compound	system	functional	remark	area-specific resistance [fΩ m²]	mean electron reflection probability for incidence from the lower Ru [%]	average electron reflection probability on incidence from the upper Ni5Al3 [%]	Landauer conductance per unit cross-sectional area [×10¹⁵ S/m²]
the hcp Ru(0001) / AlNi-terminated Cmmm Ni5Al3(001) junction	listed from the bottom up, matched at 15:4 surface cells, strained by up to 2.7%, each crystal's close-packed rows turned from the last one's by 14°	LAK + Landauer transport	the same calculation in r2SCAN missed its lab check on sharp joins of pure metals; an idealized interface	1.96	80.5	48.7	0.3295